{"compound": "BaC₆", "space_group": "P6₃/mmc", "method": "r2SCAN+rVV10", "ρ [g/cm^3]": 4.09, "energy above the convex hull of competing phases [meV atom⁻¹]": -46, "energy of cohesion [eV/atom]": 7.09, "total density of states (TDOS) at EF [per eV per atom]": 0.21}
{"compound": "Be3ScO3F3", "space_group": "R3", "method": "HSE06 hybrid DFT", "calculated min. direct gap [eV]": 7.27, "ρ [g/cm^3]": 3.15, "energy above the convex hull of competing phases [meV atom⁻¹]": 160}
{"compound": "V3O7", "space_group": "P63/m", "method": "r2SCAN+U", "ΔHf [eV/atom]": -2.30, "measured": "V3O7 (C2/c): formation enthalpy -2327.9 kJ/mol (298 K)"}
{"compound": "YNi₁₂B₆", "space_group": "R3̄m", "method": "DFT (PBE)", "ΔHf [eV/atom]": -0.40}